Na$_{2}$Mg$_{2}$SbAs (P4mm), SL with (m, n) = (1, 1)
functional: r2SCAN+rVV10
harmonic average of the effective mass of holes over crystal directions: 0.460 m_0

layered hexagonal MgMoN$_{2}$, +4.5% (10-10) biaxial strain
functional: r2SCAN
lowest zone-center optical phonon frequency (negative if imaginary): 96.52 cm⁻¹
orientationally averaged electronic relative permittivity ε$_{r}$,∞: 11.45
n$_{avg}$ (long-wavelength limit, mean over directions): 3.384

TiRu$_{2}$IrAl$_{2}$ (Cmmm)
functional: PBEsol
Debye temperature Θ$_{D}$ from the average sound velocity: 482.9 K

TaRh$_{2}$Zn (I4/mmm)
functional: r2SCAN
remark: without LO-TO splitting
top zone-centre optical mode: 217 cm⁻¹